{"formula": "Ba₃CaRh₂O₉", "sg": "C2/c, monoclinic", "xc": "DFT (r2SCAN)", "density [g cm⁻³]": 6.06}
{"formula": "CaLa₂Au", "sg": "Cmcm, orthorhombic", "xc": "DFT (r2SCAN)", "elastic constant C44 [GPa]": 13.3, "elastic constant C55 [GPa]": 26.7, "elastic constant C66 [GPa]": 16.1}
{"formula": "Sc₃Ir₂PdAl₃", "sg": "P6̄2m, hexagonal", "xc": "DFT (r2SCAN)", "g(E_F) [per eV per atom]": 0.60}
{"formula": "Tl₄Nb₂S₁₁", "sg": "P1̄, triclinic", "xc": "r²SCAN+rVV10", "hole effective mass at 8° from [111̄] [mₑ]": 0.87, "hole effective mass at 14° from [111] [mₑ]": 2.0, "hole effective mass at 5° from [11̄0] [mₑ]": 6.8}
{"formula": "Rb4KPu3O12", "sg": "Im-3m", "xc": "DFT (r2SCAN)", "total m_s (with SOC) [μB per formula unit]": 2.76}
{"formula": "LaRh₃Bi₂", "sg": "P2₁/m, monoclinic", "xc": "DFT (r2SCAN)", "intensity reflection coefficient at 450 nm [%]": 42, "intensity reflection coefficient at 550 nm [%]": 44, "intensity reflection coefficient at 633 nm [%]": 50, "intensity reflection coefficient at 650 nm [%]": 51}
{"formula": "La5NSe4", "sg": "I4/mmm", "xc": "r²SCAN+rVV10", "V_zz(N) [×10²¹ V/m²]": -5.04, "N quadrupolar asymmetry parameter η_Q": 0.00, "magnitude of e²qQ/h at the N site [MHz]": 2.49, "frequency of the uppermost N NQR line [MHz]": 1.87}
{"formula": "BaIrIn", "sg": "C2/m", "xc": "DFT (r2SCAN)", "N(E_F) including spin-orbit coupling [per eV per atom]": 0.57}
{"formula": "Mg₅PdPt₄", "sg": "P4/mmm, tetragonal", "xc": "DFT (r2SCAN)", "remark": "metallic, and in good metals electrons carry most of the heat", "ratio of bulk modulus to shear modulus": 2.08, "longitudinal wave velocity [km s⁻¹]": 4.45, "shear-wave speed c_s [km s⁻¹]": 2.41, "mean sound velocity v_m [km s⁻¹]": 2.69, "Debye temp. [K]": 321, "minimum lattice thermal conductivity [W/(m K)]": 0.83}
{"formula": "FeI₂Br", "sg": "Imm2, orthorhombic", "xc": "r²SCAN+U+rVV10 shifted to the HSE06 gap", "refractive index n (λ → ∞)": 2.39, "optical dielectric constant": 5.73, "n(589 nm)": 3.13, "static electronic birefringence": 0.302, "optical anisotropy Δn (589 nm)": 0.844, "photon energy at which the direct absorption coefficient reaches 1 μm⁻¹ [eV]": 2.02}
{"formula": "C20H6F10N2O2", "sg": "P-1", "xc": "r²SCAN+rVV10", "calculated minimum direct band gap [eV]": 3.48}
{"formula": "PdVSe₄", "sg": "Cm, monoclinic", "xc": "r²SCAN+rVV10", "elastic constant C44 [GPa]": 34.7, "elastic constant C55 [GPa]": 8.2, "elastic constant C66 [GPa]": 9.6, "elastic constant C15 [GPa]": 1.8, "elastic constant C25 [GPa]": -3.6, "elastic constant C35 [GPa]": -14.5}